When AlH<sub>3</sub>Cl* → AlH<sub>3</sub>* + Cl* on Al/Ni-terminated NiAl(110) is calculated with harmonic transition-state theory on RPBE//rev-vdW-DF2 (remark: no saddle was found on the path), the log10 of the forward rate constant in s⁻¹ (200 °C) is 4.6, the log10 of the forward rate constant in s⁻¹ (300 °C) is 6.2 and the log10 of the forward rate constant in s⁻¹ (400 °C) is 7.3.

We ran rev-vdW-DF2//r2SCAN+rVV10 on the reaction SiMe3(NMe2) → SiMe3* + NMe2* (dissociative adsorption) on uncovered monoclinic ZrO<sub>2</sub>(-111) (slab model with a 1.33 nm² lateral cell) (remark: r2SCAN+rVV10 missed its lab check on barriers; a lower path may exist) and found that its activation barrier (from the adsorbed state) is 1.03 eV, its transition-state energy (relative to the separated reactants) is -0.09 eV, its reverse barrier is 0.62 eV and its overall barrier (largest rise from any state to a later one) is 1.03 eV.

We ran scalar-relativistic Hartree-Fock on the Na–Sn pair (neutral atoms, isolated) (lowest state found, E(AB) − E(A) − E(B)) (remark: not checked against measurements) and found that its interaction energy (1.2 Å apart) is 41.52 eV, its interaction energy (1.3 Å apart) is 27.85 eV, its interaction energy (1.4 Å apart) is 19.20 eV, its interaction energy (1.5 Å apart) is 13.55 eV, its interaction energy (1.6 Å apart) is 9.701 eV and its interaction energy (1.8 Å apart) is 4.959 eV.

When the reaction PH3(g) + H* → PH2* + H2(g) (exchange with a surface group; the two bonds swap partners) at a surface Si atom on H-covered Si(001)-2×1, with one Ge atom just under the site (2.36 nm² cell) is calculated with r2SCAN+rVV10, the length of the new P-Si bond in the product is 2.27 Å.

When the reaction Rh(acac)(CO)2* → Rh(CO)2* + acac* on Rh(211) (acac: acetylacetonate) is calculated with harmonic transition-state theory on RPBE//rev-vdW-DF2, the log10 of the forward rate constant in s⁻¹ (200 °C) is 8.5, the log10 of the forward rate constant in s⁻¹ (300 °C) is 9.2, the log10 of the forward rate constant in s⁻¹ (400 °C) is 9.7, the log10 of the backward rate constant in s⁻¹ (300 °C, per site at unit coverages) is 6.1 and the log10 of the reaction probability per collision from the gas (300 °C) is 0.0.

We ran optB88-vdW//rev-vdW-DF2 on CH<sub>3</sub>CH(CH<sub>2</sub>)NC(CH<sub>3</sub>)N* → CH<sub>3</sub>C(N)NCH(CH<sub>2</sub>)CH<sub>2</sub>* + H* on Al/Co-terminated CoAl(110) (remark: not checked against measurements) and found that its reaction energy (each species adsorbed separately) is 0.12 eV.

We ran PBEsol on HSE06 geometries on the model's 2 O atoms bonded to two Si and one Zr in the amorphous SiO2 in a stack of Hf<sub>0.5</sub>Zr<sub>0.5</sub>O<sub>2</sub> on SiO<sub>2</sub> (both amorphous) (remark: atoms' shifts narrowly missed their lab check; one small model of the interface; includes this model's interface dipole) and found that its mean initial-state O 1s binding-energy shift (relative to the mean line inside the amorphous Hf0.5Zr0.5O2) is 0.98 eV, its lowest initial-state O 1s binding-energy shift (relative to the mean line inside the amorphous Hf0.5Zr0.5O2) is 0.84 eV and its highest initial-state O 1s binding-energy shift (relative to the mean line inside the amorphous Hf0.5Zr0.5O2) is 1.12 eV.

When Al–O bond cleavage in Al(OH)<sub>2</sub>(H<sub>2</sub>O)-OAl(OH)<sub>2</sub>(H<sub>2</sub>O) (a cluster model of Al<sub>2</sub>O<sub>3</sub>) by OH⁻ in aqueous solution (3 extra explicit H2O, [etchant] = 1 M, hydrolysis pathway) is calculated with LC-ωPBE-D3(BJ)/SMD//B3LYP-D4 (remark: this method missed its lab check; includes the metal's uptake of water; the metal may hold too few waters; forms with a further bridge, which can be much lower, were left out), the Gibbs energy of the reactant complex relative to the separated reactants (25 °C) is -51.6 kJ/mol, the Gibbs energy of the transition state relative to the separated reactants (Al-O breaks, 25 °C) is -23.1 kJ/mol and the Gibbs energy of the product complex relative to the separated reactants (25 °C) is -41.0 kJ/mol.

We ran rev-vdW-DF2 on Zn<sub>12</sub>Sc (No. 139) (remark: not checked against measurements) and found that its formation energy is -0.1 eV/atom.

We ran ωB97X-D3(BJ) on gaseous MoO2EtCl⁻ (doublet, anion of: chloro(ethyl)dioxomolybdenum) and found that its Hirshfeld charge on the Mo atom is 0.64 e, its Hirshfeld charge on each O atom is -0.49 e, its Hirshfeld charge on the ethyl ligand is -0.29 e, its Hirshfeld charge on the Cl atom is -0.38 e, its Hirshfeld spin population on the Mo atom is 0.81 and its Hirshfeld spin population on each O atom is 0.03.

We ran ωB97M-V//ωB97X-D3(BJ) on gaseous AsH2I (name: iodoarsine) (remark: the ion may have a lower form) and found that its change in the cation's energy on relaxing from the neutral's geometry is -0.05 eV.

We ran r2SCAN on phosphorus interstitial migration in CuAu-I ordered GaInAs<sub>2</sub> (No. 115) (an ordered alloy, path: the lowest for long-range travel within one plane, charge +1) (remark: a rival form or path lies close; not checked against measurements) and found that its migration volume (positive if pressure raises the barrier) is -4.0 Å³, its slope of the migration barrier with tensile biaxial strain in the (001) plane is 101 meV/%, its slope of the migration barrier with tensile strain under uniaxial stress along [100] of the tetragonal cell (minimum over orientations) is 33 meV/% and its slope of the migration barrier with tensile strain under uniaxial stress along [100] of the tetragonal cell (maximum over orientations) is 67 meV/%.

When the reaction Ir(MeCp)(cod)* + O* → Ir(cod)* + cyclo[C(CH3)(O)CHCHCHCH]* on Ir(211) precovered with 7.7 O per nm² (1.82 nm² cell, cod: 1,5-cyclooctadiene) is calculated with optB88-vdW//rev-vdW-DF2 (remark: the same calculation in rev-vdW-DF2 missed its lab check on clean surfaces' barriers; an adsorbed state may be short-lived; the path may rise further; the barrier may be too low, as DFT didn't follow the whole path; only an estimate, as no saddle converged), the activation barrier from the separately adsorbed reactants is 2.36 eV.

We ran r2SCAN-D4//ωB97X-D3(BJ) on the gas-phase dissociative electron attachment e⁻ + RuCp(CO)2 → RuCp(CO)⁻ + CO (remark: not checked against measurements) and found that its thermochemical threshold energy at 0 K is 1.27 eV.

When the reaction SiF(CH3)2* → SiFCH3* + CH3* on Ru(0001) is calculated with rev-vdW-DF2 (remark: this method missed its lab check), the activation barrier from the adsorbed reactant is 0.20 eV.

We ran scalar-relativistic LDA on the Se–Pb pair (neutral atoms, isolated) (lowest state found, E(AB) − E(A) − E(B)) (remark: not checked against measurements; lacks spin-orbit coupling, which matters here) and found that its interaction energy (1.8 Å apart) is 1.845 eV, its interaction energy (2 Å apart) is -3.168 eV and its interaction energy (2.2 Å apart) is -5.099 eV.

We ran r2SCAN on the polar Pca2₁ phase of ZrO<sub>2</sub> with 6.25 cat.% Y and compensating vacancies on 1.56% of O sites ((001) film, -3% biaxial strain, one Zr<sub>30</sub>Y<sub>2</sub>O<sub>63</sub> SQS) (remark: not checked against measurements) and found that its mean static permittivity (at fixed strain) is 24.0, its static permittivity normal to the film (at fixed strain) is 28.6, its mean optical permittivity is 4.97, its static permittivity along the long axis a (at fixed strain) is 19.8, its static permittivity along b (at fixed strain) is 23.7 and its static permittivity along the polar axis c (at fixed strain) is 28.6.

When an ordered monolayer of the silanetriol C6H8O3Si (O-H* + R-Si(OH)3 → O-Si(OH)2R* + H2O, R = phenyl) on α-quartz SiO2(0001) with 9.7 geminal silanols per nm² is calculated with BEEF-vdW on rev-vdW-DF2 geometries (remark: this kind of calculation missed its lab check; the silanes aren't cross-linked; at one density or more, includes a rearrangement of the surface), the packing density with the lowest energy per molecule (out of 3.25 and 4.87) is 3.25 molecules/nm².

We ran r2SCAN on polar orthorhombic (Pca21) Hf0.5Zr0.5O2 with Sc on 6.25% of the cation sites and compensating vacancies on 1.56% of the O sites ((111) film at +3% biaxial strain, one quasi-random Hf15Zr15Sc2O63 cell) (remark: not checked against measurements) and found that its lattice constant a is 5.325 Å, its lattice constant b is 5.113 Å and its lattice constant c is 5.135 Å.

When an In atom (neighbours O at 2.07, 2.08, 2.10 and 2.13 Å; nearest metal Ga at 3.12 Å; 2.49 Å from the defect) at interstitial H (charge +1; as a hydroxyl; nearest metals Zn at 2.4 Å, In at 2.5 Å, Zn at 2.5 Å, In at 2.6 Å and In at 2.6 Å) in amorphous In-Ga-Zn-O (In:Ga:Zn = 4:2:3) is calculated with r2SCAN ΔSCF (remark: not checked against measurements; a learned potential made the glass; without the cell's charged background, about 0.2 eV higher per unit of positive charge), the core-level In 3d binding-energy shift (relative to its element's mean in the defect-free film) is 0.37 eV.

We ran CCSD(T)//ωB97X-D3(BJ) on CoCl<sub>2</sub> + NH<sub>3</sub> → CoH(NH<sub>2</sub>)Cl<sub>2</sub> (gas phase, oxidative addition) (remark: the same calculation in ωB97M-V missed its lab check on transition metals' reaction enthalpies; a large T1 diagnostic; a species has a lower, rearranged form; a species is a high-lying doublet, not what would really form) and found that its reaction enthalpy at 298 K is 176.8 kJ/mol.

When SnCl<sub>4</sub> on Si(100)-(2×1) with each dimer atom capped by a single Cl (undissociated, 0.85 molecules/nm²) is calculated with r2SCAN+rVV10, the shortest nonbonded distance from adsorbate Sn to surface Cl is 3.77 Å and the largest change in Sn-Cl bond length on adsorption is 0.005 Å.

We ran scalar-relativistic r2SCAN on the Ga–Rb pair (neutral atoms, isolated) (lowest state found, E(AB) − E(A) − E(B)) (remark: not checked against measurements) and found that its interaction energy (0.25 Å apart) is 11600.3 eV, its interaction energy (0.3 Å apart) is 7484.8 eV, its interaction energy (0.35 Å apart) is 5000.8 eV, its interaction energy (0.4 Å apart) is 3497.3 eV, its interaction energy (0.45 Å apart) is 2497.6 eV and its interaction energy (0.5 Å apart) is 1825.3 eV.

When substitutional cadmium (CdC) in carbon (C) (No. 227) (charge state +1, 3 unpaired electrons, free-carrier scattering neglected, defect concentration 1 × 10²⁰ cm⁻³) is calculated with PBEsol (partly with r2SCAN force constants) + T-matrix and Boltzmann transport (remark: the same calculation in r2SCAN missed its lab check on dopants that give free carriers; leaves out scattering by the defect's spin or reorientation; from a small supercell, whose images affect the defect strongly), the lattice thermal conductivity at 300 K (free paths limited by boundaries to 20 nm) is 63.2 W/(m K), the lattice thermal conductivity at 300 K (free paths limited by boundaries to 100 nm) is 170 W/(m K) and the lattice thermal conductivity at 300 K (free paths limited by boundaries to 1000 nm) is 319 W/(m K).

We ran r2SCAN on polar orthorhombic (Pca21) Hf0.5Zr0.5O2 with Mg on 3.12% of the cation sites and compensating vacancies on 1.56% of the O sites (stress-free, one quasi-random Zr16Hf15MgO63 cell, uniform polarization reversal through the tetragonal structure) (remark: the same calculation in r2SCAN+rVV10 missed its lab check; real films switch at far lower fields) and found that its intrinsic coercive field from the path's steepest slope (forward) is 11.3 MV/cm and its intrinsic coercive field from the path's steepest slope (backward) is 10.4 MV/cm.

When H_i defect in amorphous In-Ga-Zn oxide, cation ratio In:Ga:Zn = 3:1:1 (N = 168 atoms, sample 8, E<sub>F</sub> − E<sub>CBM</sub> = 0, with respect to ½H<sub>2</sub>) is calculated with DD-PBE0 (remark: a learned potential made the glass; not checked against measurements), the formation energy at the most stable site (charge +1) is -1.23 eV, the formation energy at the most stable site (charge -1, counting only the hydride at -1) is 0.78 eV and the formation energy at the most stable site (charge -1, as a hydroxyl beside two trapped electrons) is 0.00 eV.

We ran RPBE//rev-vdW-DF2 on AlH<sub>2</sub>I* → AlH<sub>2</sub>* + I* on Al/Ir-terminated IrAl(110) (remark: the barrier may be far too high, as the path may not begin at the reactant's lowest pose; the saddle is mainly another motion than the bond's breaking) and found that its energy of the transition state relative to the gas-phase reactant is -2.37 eV.

We ran scalar-relativistic CCSD(T) on the Na–Cu pair (neutral atoms, isolated) (lowest state found, E(AB) − E(A) − E(B)) (remark: not checked against measurements) and found that its interaction energy (1.8 Å apart) is 0.261 eV, its interaction energy (2 Å apart) is -0.835 eV and its interaction energy (2.2 Å apart) is -1.366 eV.

We ran PBEsol + Landauer transport on the asymmetric 35.4° grain boundary (1 -4 1)/(-11 -4 5) (Σ27) in L12 Al3Li (remark: the same calculation in r2SCAN missed its lab check on pure metals' clean boundaries; a form of nearly equal energy has another resistance) and found that its specific resistance is 0.712 fΩ m², its mean electron reflection probability (incident from the (1 -4 1) grain) is 40.0 %, its mean electron reflection probability (incident from the (-11 -4 5) grain) is 40.2 % and its Landauer conductance per area is 0.5629 ×10¹⁵ S/m².

When the product complex for the gas-phase ligand-exchange reaction GaF<sub>3</sub> + AlH(CH<sub>3</sub>)<sub>2</sub> → GaHF<sub>2</sub> + Al(CH<sub>3</sub>)<sub>2</sub>F (S = 0) is calculated with ωB97X-D3(BJ), the entropy at 298 K and 1 bar relative to the separated reactants is -171.6 J/(mol K), the F-Al distance (additional bond between the two reactants) is 1.84 Å, the F-Al Mayer bond order (additional bond between the two reactants) is 0.56 and the total Hirshfeld charge on the first reactant's atoms is -0.09 e.

We ran ωB97X-D3(BJ) on gaseous Mo(NtBu)2Cl⁻ (singlet, anion of: bis(tert-butylimido)chloromolybdenum) and found that its zero-point energy is 6.915 eV.

We ran PBE0-D3(BJ)//ωB97X-D3(BJ) on the gas-phase ion-pair formation e⁻ + Ge(SH)3 → Ge(SH)2⁺ + SH⁻ + e⁻ (remark: not checked against measurements) and found that its thermochemical threshold energy at 0 K is 8.12 eV.